| Compound | Space group | Method | Remark | Result |
|---|---|---|---|---|
| V2CO | P4/mmm | MACE-MPA-0 (machine-learned potential) | not the ground state | bulk modulus B 147 GPa |
| GeSeSO8 | Cm | MGGAC | doubtful | harmonic average of the effective mass of holes over crystal directions 3.907 m₀ |